{"compound": "Bi₂Ca₄O", "space_group": "I4/mmm, tetragonal", "system": "shear strain of +4.5% between the [100] and [001] directions", "method": "DFT-PBEsol", "remark": "without LO-TO splitting", "highest phonon wavenumber at q = 0 (without LO–TO splitting) [cm-1]": 313}
{"compound": "AuPtY₂", "space_group": "Fm3̄m, cubic", "method": "DFT-PBEsol", "density of states within about 0.2 eV of the Fermi energy [states/eV per atom]": 0.667, "average Fermi velocity [10⁵ m/s]": 5.735, "polycrystalline shear modulus in the Voigt-Reuss-Hill approximation [GPa]": 35.00, "E_Hill [GPa]": 94.88, "second-order elastic constant C11 [GPa]": 151.8, "second-order elastic constant C12 [GPa]": 88.23}
{"compound": "ZnCu₂Cl₄", "space_group": "P4̄2m, tetragonal", "method": "LDA (VWN)", "mh* (harmonic average over directions) [m_0]": 1.590}
{"compound": "OsWV₄", "space_group": "Cmmm, orthorhombic", "method": "BEEF-vdW", "density of states within about 0.2 eV of the Fermi energy [states/eV per atom]": 0.510}